Calculated properties

| formula | space group | system | method | remark | calculated widest gap near the Fermi level [eV] | calculated gap between filled and empty levels [eV] |
|---|---|---|---|---|---|---|
| ordered WS<sub>0.75</sub>Se<sub>1.25</sub> | P3m1 | Bi dopant on a Se site (BiSe) (site 3 of 5), 1 in 15 | DFT (LDA) | - | 0.469 | 0.000 |
| ordered SnS<sub>1.75</sub>Se<sub>0.25</sub> | R3m | neutral Sn vacancy (VSn) (next to 6 S), 24-atom cell | RPBE | doubtful: the moment doesn't fit the electron count, so bands are partly filled on this k-mesh | 0.319 | 0.000 |
| cubic perovskite CsCdF3 | Pm-3m | - | DFT (r2SCAN) | - | 4.082 | 4.082 |
| MgB<sub>2</sub>TiO<sub>6</sub> | R-3 | neutral Mg-on-Ti antisite defect (MgTi), 40-atom cell | SCAN | - | 2.984 | 0.000 |